harmonic transition-state theory on r2SCAN+rVV10//rev-vdW-DF2 gives the surface reaction ZrBr3* → ZrBr2* + Br* on aluminum-terminated D023-ZrAl3(110) (remark: the same calculation in rev-vdW-DF2 missed its lab check on barriers) a base-10 logarithm of the forward reaction rate constant in s⁻¹ at 200 °C of 9.7, a base-10 logarithm of the forward reaction rate constant in s⁻¹ at 300 °C of 10.2, a base-10 logarithm of the forward reaction rate constant in s⁻¹ at 400 °C of 10.6 and a log10(k_rev/s⁻¹) at 300 °C, per site at unit coverages of 7.3.
harmonic transition-state theory on optB88-vdW//rev-vdW-DF2 gives SiHCl3* dissociation into SiCl3* and H* on the Si-terminated (112) surface of tetragonal MoSi2 with 19.4 preadsorbed Mo atoms per nm² (surface cell area 1.24 nm²) (remark: the same calculation in rev-vdW-DF2 missed its lab check on clean surfaces' barriers; an adsorbed state may be short-lived; it may split as it lands; the path may rise further; only an estimate, as no saddle converged; may be too fast, as any rise to the separated fragments isn't counted; further bonds break past the saddle) a base-10 logarithm of the forward reaction rate constant in s⁻¹ at 200 °C of 8.9, a base-10 logarithm of the forward reaction rate constant in s⁻¹ at 300 °C of 9.5 and a base-10 logarithm of the forward reaction rate constant in s⁻¹ at 400 °C of 9.9.
harmonic transition-state theory on r2SCAN+rVV10//rev-vdW-DF2 gives the W(CO)3* fragmentation step giving W(CO)2* + CO* on an W(110) slab (remark: the same calculation in rev-vdW-DF2 missed its lab check on barriers; only an estimate, as no saddle converged) a base-10 logarithm of the forward reaction rate constant in s⁻¹ at 200 °C of 6.2, a base-10 logarithm of the forward reaction rate constant in s⁻¹ at 300 °C of 7.4, a base-10 logarithm of the forward reaction rate constant in s⁻¹ at 400 °C of 8.2 and a log10(k_rev/s⁻¹) at 300 °C, per site at unit coverages of 5.1.
harmonic transition-state theory on rev-vdW-DF2 predicts that the reaction Mo(cyclo[C(CHCH3)CHCHCHCH])* → Mo* + cyclo[C(CHCH3)CHCHCHCH]* on Mo(110) (remark: this method missed its lab check on barriers; an adsorbate's ring lies on the surface, and has nearly left its metal) has a base-10 logarithm of the forward reaction rate constant in s⁻¹ at 200 °C of 11.1, a base-10 logarithm of the forward reaction rate constant in s⁻¹ at 300 °C of 11.5 and a base-10 logarithm of the forward reaction rate constant in s⁻¹ at 400 °C of 11.7.
harmonic transition-state theory on rev-vdW-DF2 predicts that the reaction CHNC* → CH* + CN* on Al/Ru-terminated RuAl(110) (remark: this method missed its lab check on barriers) has a base-10 logarithm of the forward reaction rate constant in s⁻¹ at 200 °C of 9.5, a base-10 logarithm of the forward reaction rate constant in s⁻¹ at 300 °C of 10.1, a base-10 logarithm of the forward reaction rate constant in s⁻¹ at 400 °C of 10.5 and a log10(k_rev/s⁻¹) at 300 °C, per site at unit coverages of 0.9.
harmonic transition-state theory on r2SCAN+rVV10//rev-vdW-DF2 predicts that dissociation of adsorbed N(CH3)2 into CH3NCH2* and H* on Al-terminated NiAl(100) (remark: the same calculation in rev-vdW-DF2 missed its lab check on barriers; the barrier may be too low, as DFT didn't follow the whole path) has a base-10 logarithm of the forward reaction rate constant in s⁻¹ at 200 °C of 5.0, a base-10 logarithm of the forward reaction rate constant in s⁻¹ at 300 °C of 6.5, a base-10 logarithm of the forward reaction rate constant in s⁻¹ at 400 °C of 7.5 and a log10(k_rev/s⁻¹) at 300 °C, per site at unit coverages of 0.8.
harmonic transition-state theory on rev-vdW-DF2 predicts that the surface reaction MoCl4(ads) + SiCl3(ads) → MoCl3(ads) + SiCl4(ads) on Si-terminated Mo5Si3(110) (remark: this method missed its lab check on barriers; a bond is so stretched that an adsorbate may be little more than its pieces; close to its periodic image, so may depend on the cell's size; the barrier may be far too high, as the path may not begin at the reactant's lowest pose; the path's real top is probably higher; only an estimate, as no saddle converged) has a log10 of the forward rate coefficient in s⁻¹ per surface site at 200 °C, for unit coverages of the reactants of -7.2, a log10 of the forward rate coefficient in s⁻¹ per surface site at 300 °C, for unit coverages of the reactants of -3.7 and a log10 of the forward rate coefficient in s⁻¹ per surface site at 400 °C, for unit coverages of the reactants of -1.2.
harmonic transition-state theory on rev-vdW-DF2 gives the elementary step SiCl2F2* → SiCl2F* + F* on the Si-terminated (210) surface of HfSi (cell with b < c < a) (remark: this method missed its lab check on barriers; DFT didn't follow the whole path) a base-10 logarithm of the forward reaction rate constant in s⁻¹ at 200 °C of 8.6, a base-10 logarithm of the forward reaction rate constant in s⁻¹ at 300 °C of 9.2, a base-10 logarithm of the forward reaction rate constant in s⁻¹ at 400 °C of 9.6, a log10(k_rev/s⁻¹) at 300 °C, per site at unit coverages of -5.9 and a log10 of the reactive sticking coefficient at 300 °C of -2.7.
harmonic transition-state theory on optB88-vdW//rev-vdW-DF2 predicts that breakdown of CH2C(CH2)NCCH2 already adsorbed on Co/Si-terminated CoSi2(110) into CH2CNCCH2* and CH2* (remark: the same calculation in rev-vdW-DF2 missed its lab check on barriers) has a base-10 logarithm of the forward reaction rate constant in s⁻¹ at 200 °C of -1.1, a base-10 logarithm of the forward reaction rate constant in s⁻¹ at 300 °C of 1.5, a base-10 logarithm of the forward reaction rate constant in s⁻¹ at 400 °C of 3.2 and a log10(k_rev/s⁻¹) at 300 °C, per site at unit coverages of -0.5.
harmonic transition-state theory on optB88-vdW//rev-vdW-DF2 gives the decomposition of surface-bound CH3C(O)O to surface-bound CH2C(O)O and hydrogen adatom on Ir(100) (remark: the same calculation in rev-vdW-DF2 missed its lab check on barriers) a base-10 logarithm of the forward reaction rate constant in s⁻¹ at 200 °C of 2.1, a base-10 logarithm of the forward reaction rate constant in s⁻¹ at 300 °C of 3.7, a base-10 logarithm of the forward reaction rate constant in s⁻¹ at 400 °C of 4.9 and a log10(k_rev/s⁻¹) at 300 °C, per site at unit coverages of 4.3.
harmonic transition-state theory on RPBE//rev-vdW-DF2 gives SiH3Cl* → SiH3* + Cl* on Co/Si-terminated CoSi(100) with 8.5 Cl per nm² already adsorbed (surface cell area 1.17 nm²) (remark: the surface itself rearranges; an adsorbed state may be short-lived; the saddle has no imaginary mode on a rigid slab; the layer rearranges into a higher form than its reference, and a lower one may exist; the reactant is unbound in this method, so this means little) a base-10 logarithm of the forward reaction rate constant in s⁻¹ at 200 °C of -39.8, a base-10 logarithm of the forward reaction rate constant in s⁻¹ at 300 °C of -31.1 and a base-10 logarithm of the forward reaction rate constant in s⁻¹ at 400 °C of -24.9.
harmonic transition-state theory on RPBE//rev-vdW-DF2 gives the reaction Ni(CH2CHCH2)(Cp)* → Ni(Cp)* + CH2CHCH2* on Si-terminated NiSi2(111) precovered with 7.8 Cl per nm² (surface cell area 1.15 nm²) (remark: the surface itself rearranges; the layer rearranges into a higher form than its reference, and a lower one may exist; may be too fast, as any rise to the separated fragments isn't counted) a base-10 logarithm of the forward reaction rate constant in s⁻¹ at 200 °C of -17.4, a base-10 logarithm of the forward reaction rate constant in s⁻¹ at 300 °C of -12.2, a base-10 logarithm of the forward reaction rate constant in s⁻¹ at 400 °C of -8.6 and a base-10 logarithm of the reaction probability per incident gas molecule at 300 °C, if not blocked by the layer of -29.5.
harmonic transition-state theory on r2SCAN+rVV10//rev-vdW-DF2 gives the reaction CH3NH* → CH3N* + H* on Al/Cu-terminated θ-CuAl2(101) (remark: the same calculation in rev-vdW-DF2 missed its lab check on barriers) a base-10 logarithm of the forward reaction rate constant in s⁻¹ at 200 °C of -1.5, a base-10 logarithm of the forward reaction rate constant in s⁻¹ at 300 °C of 1.1, a base-10 logarithm of the forward reaction rate constant in s⁻¹ at 400 °C of 2.9 and a log10(k_rev/s⁻¹) at 300 °C, per site at unit coverages of 0.8.
harmonic transition-state theory on RPBE//rev-vdW-DF2 gives Si2H6* dissociation to 2 SiH3* on NbSi2(10-12) (Si-terminated) with a preadsorbed CH3O coverage of 7.8 nm⁻² (surface cell area 1.53 nm²) (remark: the surface itself rearranges; an adsorbed state may be short-lived; it may split as it lands; the barrier may be too low, as DFT didn't follow the whole path; the reactant is unbound in this method, so this means little) a base-10 logarithm of the forward reaction rate constant in s⁻¹ at 200 °C of -29.1, a base-10 logarithm of the forward reaction rate constant in s⁻¹ at 300 °C of -22.2 and a base-10 logarithm of the forward reaction rate constant in s⁻¹ at 400 °C of -17.3.
harmonic transition-state theory on rev-vdW-DF2 predicts that Si3H8* → SiH3SiH2SiH2* + H* on Ni/Si-terminated NiSi(111) with 1.9 Me-amd per nm² (1.54 nm² cell, Me-amd: N,N'-dimethylacetamidinate) (remark: this method missed its lab check on clean surfaces' barriers; the layer rearranges into a higher form than its reference, and a lower one may exist; an adsorbed state may be short-lived; it may split as it lands; the search may have missed a lower arrangement of the layer; the saddle is mainly another motion than the bond's breaking; may be too fast, as any rise to the separated fragments isn't counted; a reactant or product has no intact minimum) has a base-10 logarithm of the forward reaction rate constant in s⁻¹ at 200 °C of 8.6, a base-10 logarithm of the forward reaction rate constant in s⁻¹ at 300 °C of 9.1 and a base-10 logarithm of the forward reaction rate constant in s⁻¹ at 400 °C of 9.5.
harmonic transition-state theory on optB88-vdW//rev-vdW-DF2 gives the splitting of adsorbed BH2N(C(CH3)(NCH3))(CH3) into surface-bound BH2 and N,N'-dimethylacetamidinate fragments on the (0001) face of ruthenium (Me-amd: N,N'-dimethylacetamidinate) (remark: the same calculation in rev-vdW-DF2 missed its lab check on barriers; a lower, chelated state may have been missed) a base-10 logarithm of the forward reaction rate constant in s⁻¹ at 200 °C of 5.1, a base-10 logarithm of the forward reaction rate constant in s⁻¹ at 300 °C of 6.7 and a base-10 logarithm of the forward reaction rate constant in s⁻¹ at 400 °C of 7.8.